Computed values

MoAl5 (C2/c), Sn substituting for Al (next to 10 Al and 2 Mo), 1 in 30 / GGA-PBE / density of states within about 0.4 eV of the Fermi level 0.292 states/eV per atom